{"compound": "amorphous 2:1:1 indium-gallium-zinc oxide", "system": "Zn atom (bonded to 6 O; 3.53 Å from the defect) at interstitial H (charge -1; as a hydroxyl; nearest metals Ga at 2.2 Å, Zn at 2.3 Å, In at 2.4 Å, In at 3.0 Å and In at 3.0 Å)", "method": "r2SCAN", "remark": "not checked against measurements; a learned potential made the glass; it may ionize in a larger cell; metals trap two of the electrons, and in HSE06 such forms are almost never as stable as charge +1; without the cell's charged background, about 0.2 eV higher per unit of positive charge; with the core hole its sign may differ", "Zn 1s binding energy shift in the initial-state approximation, relative to the Zn mean in the pristine film [eV]": -0.45, "initial-state zinc 1s core-electron binding energy minus that of the same atom without the defect [eV]": -0.07}
{"compound": "beta-silicon nitride", "space_group": "P63/m", "system": "B_Si-Mg_Si pair, charge 0, spin 1/2, about C1 symmetry, nucleus: Si with 4 N at 1.63 to 2.03 Å, 2.74 Å from the atom with the most spin", "method": "DD-PBE0 on HSE06 geometries", "remark": "the isotropic part lacks core polarization", "²⁹Si isotropic hyperfine coupling constant [MHz]": -19.3, "anisotropic HF interaction constant b for ²⁹Si (defined by A∥ = a + 2b) [MHz]": -4.65}
{"compound": "ZnF2(110) with an extra ZnF2 formula unit", "system": "ligand transfer F* + SiCl2(CH3)2 → Cl* + SiFCl(CH3)2, which hands Cl to the added Zn atom (originally bonded to 5 F), cell area 1.65 nm²", "method": "HSE06-D3(BJ)//r2SCAN+rVV10", "remark": "r2SCAN+rVV10 missed its lab check on barriers; the product has a lower form", "overall barrier height with desorption, max(Ej − Ei) for state j after state i [eV]": 1.20}
{"compound": "Ir", "space_group": "Fm-3m", "system": "cleavage through a sheet of Ag on Ir sites in the (111) plane, 3.91 Ag per nm² or 1 per 4 primitive cells of the plane, neutral cell, cut between atomic planes 2.22 Å apart", "method": "r2SCAN", "traction at a rigid opening displacement of 0.25 Å [GPa]": 31.9, "traction at a rigid opening displacement of 0.45 Å [GPa]": 36.9, "traction at a rigid opening displacement of 0.65 Å [GPa]": 34.1, "traction at a rigid opening displacement of 0.9 Å [GPa]": 27.0, "traction at a rigid opening displacement of 1.4 Å [GPa]": 13.9, "traction at a rigid opening displacement of 2.2 Å [GPa]": 4.20}
{"compound": "gaseous Fe(iPr-amd)2", "system": "name: bis(N,N'-diisopropylacetamidinato)iron", "method": "ωB97M-V without VV10//ωB97X-D3(BJ)", "remark": "not checked against measurements", "average static electronic dipole polarizability [Å³]": 38.7}
{"compound": "bixbyite indium(III) oxide", "space_group": "Ia-3", "system": "Zn_In, C2 In site, neutral charge state, 1 unpaired electron, 1e20 cm⁻³ defects", "method": "PBEsol (partly with r2SCAN force constants) + T-matrix and Boltzmann transport", "remark": "the same calculation in r2SCAN missed its lab check; leaves out scattering by the defect's spin or reorientation; the change in the bonds probably reaches beyond the atoms calculated; sensitive to a small gap between the defect's levels", "mean phonon scattering rate at 0.5 THz due solely to defect-induced IFC changes [ns⁻¹]": 0.036, "mean phonon scattering rate at 1 THz due solely to defect-induced IFC changes [ns⁻¹]": 0.52, "mean phonon scattering rate at 1.5 THz due solely to defect-induced IFC changes [ns⁻¹]": 2.6, "mean phonon scattering rate at 2 THz due solely to defect-induced IFC changes [ns⁻¹]": 9.2, "mean phonon scattering rate at 3 THz due solely to defect-induced IFC changes [ns⁻¹]": 51, "mean phonon scattering rate at 4 THz due solely to defect-induced IFC changes [ns⁻¹]": 49}
{"compound": "amorphous In-Zn oxide (In:Zn = 1:2)", "system": "In atom (bonded to 6 O; 2.94 Å from the defect) at interstitial H (charge -1; as H on metal; nearest metals Zn at 1.6 Å, Zn at 1.8 Å, Zn at 2.5 Å, In at 2.9 Å and Zn at 3.3 Å)", "method": "HSE06 on r2SCAN geometries", "remark": "such values missed their lab check, which had only other elements; a learned potential made the glass; usually not the lowest form at this charge", "¹¹⁵In NMR quadrupolar coupling parameter C_Q [MHz]": 237}
{"compound": "VSi2", "space_group": "P6222", "system": "antisite disorder, long-range order parameter 0.50, where 1 is ordered and 0 random, begun with parallel moments", "method": "PBEsol", "remark": "the lattice partly rebuilt itself on relaxing; a cell changed shape, which a film might not allow", "N(EF) [states/(eV atom)]": 0.54, "energy per atom relative to the perfect crystal [eV per atom]": 0.354}